reaction MoH2(Cp)* → MoH2* + (Cp)* on Mo(110)
functional: rev-vdW-DF2
Mo-C separation at the saddle point for the dissociating bond: 3.24 Å
magnitude of the imaginary frequency at the transition state in the rigid-slab approximation: 43 cm-1
total net Bader charge of the adsorbed species in the TS geometry: -1.65 e
ZPE correction to Ea,fwd: -0.15 eV